[transition-state theory on HSE06-D3(BJ)//r2SCAN+rVV10] a-SiO₂ in the dried state (surface concentration of free OH: 1.4/nm²) with Si sites that are strained and exposed, SiHCl3 adsorbed, at a gas pressure of 10 Pa, in a 1.45 nm² simulation cell (remark: not checked against measurements; one patch of a glass that a learned potential made; the slab has a lower form): log10 of the equilibrium fractional coverage by the intact molecule, ignoring reactions (250 °C) = -5.9
[transition-state theory on ωB97M-V//r2SCAN+rVV10] amorphous Si3N4 with 4.3 NH2 and 4.3 NH per nm², diethyl sulfide adsorbed, 1.16 nm² cell, gas at 10 Pa (remark: not checked against measurements; one patch of a glass that a learned potential made; the slab has a lower form): log10 of the equilibrium fractional coverage by the intact molecule, ignoring reactions (250 °C) = -6.1